At the PET-OMat-S (machine-learned potential) level, Li2ZrN2 in P-3m1 (+2% uniaxial strain along [11-20]) shows a lattice thermal conductivity (κxx + κyy + κzz)/3 at 300 K of 8.278 W m⁻¹ K⁻¹, a κL perpendicular to c at 300 K of 9.906 W m⁻¹ K⁻¹, a lattice thermal conductivity κL along c at 300 K of 5.021 W m⁻¹ K⁻¹ and a directionally averaged lattice thermal conductivity at 300 K without isotope scattering of 8.440 W m⁻¹ K⁻¹.

According to PET-MAD-S 1.6 (machine-learned potential), KMgAs in P4/nmm has a lattice thermal conductivity (κxx + κyy + κzz)/3 at 300 K of 4.117 W m⁻¹ K⁻¹, a κL perpendicular to c at 300 K of 5.364 W m⁻¹ K⁻¹, a lattice thermal conductivity κL along c at 300 K of 1.624 W m⁻¹ K⁻¹ and a directionally averaged lattice thermal conductivity at 300 K without isotope scattering of 4.189 W m⁻¹ K⁻¹.